Computed values

Formula	Case	Theory	Remark	Result
rocksalt MgO with 1 Mg replaced by Be in a supercell of 16 formula units	(111) film at +1% biaxial strain, space group Cm, pseudocubic axes a ≤ b ≤ c, single domain at 0 K and fixed strain	DFT-PBEsol	the same calculation in r2SCAN+rVV10 missed its lab check; r2SCAN+rVV10 misses the rise in permittivity seen in real (Be,Mg)O films	mean static dielectric constant ε$_0$ 10.8; total (electronic + ionic) out-of-plane dielectric constant 10.6; a-axis static dielectric constant 10.7; static permittivity ε$_b$ 10.8; static dielectric constant along c 10.8
perovskite BaTiO$_3$ supercell of 8 formula units with 1 O replaced by N and another 1 by F	most stable arrangement identified, unstressed, Cm (No. 8), pseudo-cubic frame a ≤ b ≤ c, mechanically clamped monodomain at 0 K	r2SCAN+rVV10 with PBEsol's Born charges and ε∞	this method missed its lab check; functionals disagree over twofold along one direction; the cell is polar, so this may be a frozen ferroelectric's response	mean static dielectric constant ε$_0$ 93.4; a-axis static dielectric constant 126; static permittivity ε$_b$ 126; static dielectric constant along c 28.0